Calculated properties

crystal	case	theory	remark	result
OH-covered β-Ga$_2$O$_3$(010) (terminal hydroxyl density 5.8 nm⁻², bridging hydroxyl density 5.8 nm⁻²)	C atom (in C4H10GaO3; bonded to 2 H, O and C) of the adsorbed product of the step O-GaEt2* + O3 → O-GaEt(CH2CH2-OOOH)* (earlier: GaEt3 binds at O-H and loses Et as C2H6), coverage 0.73 per nm²	PBEsol ΔSCF on r2SCAN+rVV10 geometries	its lab check passed, but had no case like this; the product may have lower forms	C 1s binding energy (referenced to the vacuum level of the adsorbate-free surface, calibrated to one measured line) 291.38 eV
hydroxylated monoclinic HfO2(-111), with 2.3 terminal OH, 2.3 bridging OH and 2.3 H2O per nm²	C atom (in C2H6Al; bonded to 3 H and Al; C-Al 1.96 Å) of the adsorbed product of the step O-H* + AlMe3 → O-AlMe2* + CH4, coverage 0.76 per nm²	r2SCAN ΔSCF on r2SCAN+rVV10 geometries	its lab check passed, but had no case like this; the product may have lower forms	C 1s binding energy (referenced to the vacuum level of the adsorbate-free surface, calibrated to one measured line) 288.04 eV
bare cubic TaN(100), distorted	C atom (bonded to 2 H and 2 C; 3.0 Å above the adsorbate-free surface's top heavy atom) of intact adsorbed BuSH, coverage 0.65 per nm²	RPBE ΔSCF on r2SCAN+rVV10 geometries	its lab check passed, but had no case like this; the thin slab distorts; the surface is metastable, as it has a lower form; the slab is probably too thin, so it may be 0.4 eV off; the hole is probably overscreened in this small cell	C 1s core-level binding energy relative to E$_F$ (calibrated against one experimental peak) 286.09 eV
(0001)-oriented α-Al$_2$O$_3$ with its surface hydroxylated to 15.3 bridging OH per nm²	C atom (in a molecule with no bond to the surface; bonded to 2 C; one of 2 alike) of intact adsorbed 3-hexyne, coverage 0.73 per nm²	r2SCAN ΔSCF on r2SCAN+rVV10 geometries	-	C 1s binding energy (referenced to the vacuum level of the adsorbate-free surface, calibrated to one measured line) 289.11 eV
(0001) surface of β-Si$_3$N$_4$ with NH$_2$ and NH coverages of 6.0 and 6.0 nm⁻²	C atom (in C2CoNO3; bonded to O and Co; one of 2 alike) of the adsorbed product of the step Co(CO)3(NO) → Co(CO)2(NO)* + CO, coverage 0.67 per nm²	HSE06 ΔSCF on r2SCAN+rVV10 geometries	its lab check passed, but had no case like this; the product may have lower forms; less sure, as electrons probably drifted into a level that the hole pulls down	C 1s binding energy (referenced to the vacuum level of the adsorbate-free surface, calibrated to one measured line) 291.47 eV
bare rutile-phase TiO$_2$ (110) substrate	C atom (in C6H14N; bonded to H, N and 2 C; one of 2 alike) of the adsorbed product of the step SiH3(NiPr2) → SiH3* + NiPr2*, coverage 0.87 per nm²	r2SCAN ΔSCF on r2SCAN+rVV10 geometries	its lab check passed, but had no case like this; the product may have lower forms	C 1s binding energy (referenced to the vacuum level of the adsorbate-free surface, calibrated to one measured line) 291.21 eV
hydroxylated monoclinic ZrO$_2$ ($\bar{1}$11) facet with 4.5 μ-OH groups per nm²	C atom (bonded to 2 F and C) of intact adsorbed hexafluorobutadiene, coverage 0.75 per nm²	r2SCAN ΔSCF on r2SCAN+rVV10 geometries	its lab check passed, but had no case like this	C 1s binding energy (referenced to the vacuum level of the adsorbate-free surface, calibrated to one measured line) 294.20 eV
α-cristobalite SiO2(101) with 2.4 OSiMe3 and 2.4 OH per nm²	C atom (in a molecule with no bond to the surface; bonded to 3 H and C; one of 8 alike) of intact adsorbed Hf(NEt2)4, coverage 0.61 per nm²	r2SCAN ΔSCF on r2SCAN+rVV10 geometries	its lab check passed, but had no case like this; one of several forms of this termination	C 1s binding energy (referenced to the vacuum level of the adsorbate-free surface, calibrated to one measured line) 289.38 eV